{"formula": "the aqueous cleavage of the Sc-N bond of ScCl2(H2O)-NHSc(OH)2(H2O) (a cluster model of ScN) by F⁻", "case": "3 further explicit waters, etchant at 1 mol/L, a path on which the metal first binds the new group", "xc": "LC-ωPBE-D3(BJ)/SMD//B3LYP-D4", "remark": "this method missed its lab check; includes the metal's uptake of water; the metal may hold too few waters; forms with a further bridge, which can be much lower, were left out", "Gibbs free energy of the reactant complex relative to the separated reactants at 25 °C [kJ/mol]": -74.8, "Gibbs free energy of the first transition state (Sc-F bond formation) relative to the separated reactants at 25 °C [kJ/mol]": -47.3, "ΔG of the intermediate vs. separated reactants (bond intact, new ligand other than H2O on the metal, 25 °C) [kJ/mol]": -103.9, "relative Gibbs energy of TS2 (Sc-N cleavage and H transfer, 25 °C, separated reactants = 0) [kJ/mol]": -44.8, "G_rel of the product complex (25 °C, reference: infinitely separated reactants) [kJ/mol]": -159.7}
{"formula": "wet-chemical oxidation of silicon by an aqueous HCl/H2O2 mixture as modeled at the Si-Si bond of the SiH(OH)2-SiH3 cluster", "case": "3 additional explicit water molecules, 1 M preassociated etchant, stepwise oxidation", "xc": "r2SCAN-D4/SMD//B3LYP-D4", "remark": "this method missed its lab check", "Gibbs free energy of the reactant complex relative to the separated reactants at 25 °C [kJ/mol]": 3.4, "G_rel of the 1st TS (Si–O formation with 2-fold H transfer, 25 °C, separated reactants as reference) [kJ/mol]": 46.8, "free energy of the adduct intermediate relative to the isolated reactants at 25 °C [kJ/mol]": 33.9, "ΔG(TS2) vs. separated reactants (Si–O formation, Si–Si and O–O scission, H transfer, 25 °C) [kJ/mol]": 43.5, "G_rel of the product complex (25 °C, reference: infinitely separated reactants) [kJ/mol]": -541.4}